Simulation summary

formula	symmetry	case	expt.	theory	calculated band gap [eV]
CdPSe₂S	C2/m, monoclinic	sheet, 2 layers	-	HSE06+D3	2.47
CdHgS₂	-	(100) film, about 10 Å thick ({110} on the underlying cubic axes)	-	TASK	1.90
Pd₅Zn₂Si	Pbam, orthorhombic	(100) slab, 5.4 Å film	-	DFT-r2SCAN	0.00
VMo₂	C2/m, monoclinic	-	-	DFT-r2SCAN	0.00
CuAlSe₂ (copper aluminium diselenide)	R3m, rhombohedral	(11-20) slab, 9.9 Å film	bulk CuAlSe2 (I-42d): band gap = 2.6 eV	HSEsol	1.24
Y2NiF8	C2/m	(110) surface, 5.5 Å film	-	HSE03	5.91
ScHfTe₄	P2/m, monoclinic	sheet, 2 layers	-	rMS-RPBEl	0.00
Cd₆MgMnS₄Se₄	P2/m, monoclinic	-	-	DFT-r2SCAN	0.00
MgZn3Se3Te	R3m	(11-20) surface, 10.3 Å film	-	DFT-HSE06	2.62
Al₂BP₂As	I-4m2, tetragonal	(100) slab, 5.5 Å film	-	HSEsol	0.00
PbSnSSe	Cm, monoclinic	(010) slab, 8.5 Å film	-	DFT-r2SCAN	1.27
CoPtCuAl₅	P4mm, tetragonal	(110) slab, 4.0 Å film	-	DFT-HSE06	0.00
Bi₅SbTe₄S₅	Cm, monoclinic	-	-	PBE0	1.26
YPd₆Zn₅	-	(010) film, about 12 Å thick ({110} on the underlying tetragonal axes)	-	DFT-PBEsol	0.00
CuAlF₆	R-3, rhombohedral	-	-	DFT-HSE06	3.65
CsBrF₆ (caesium hexafluorobromate)	R-3m, rhombohedral	(11-20) slab, 5.8 Å film	-	DFT-r2SCAN	4.24
CrIn₂Se₄	Imma, orthorhombic	-	-	DFT-r2SCAN	0.00
Mn2Co4Ga2C	-	(101) film, about 8 Å thick (on the ordered crystal's own axes)	-	DFT-HSE06	0.00
BaInP	Pnma, orthorhombic	-	-	DFT-HSE06	0.00
Y₃PdIn₂Al₃	P-62m, hexagonal	(10-10) slab, 12.3 Å film	-	vdW-DF3-opt2	0.00
PdRhSe₃	R-3, rhombohedral	(10-10) slab, 7.3 Å film	-	r²SCAN+SOC	0.00
NaLiTiTeO₆	R3, rhombohedral	-	-	PBEsol+DMFT	4.46
Zr2Ge	-	(100) film, about 10 Å thick, with Sc for the outermost Zr	-	DFT-HSE06	0.00
α-vanadia	Pmmn, orthorhombic	(100) slab, 3.5 Å film	bulk V2O5 (Pmmn): band gap = 2.1 eV	PBEsol+DMFT	3.12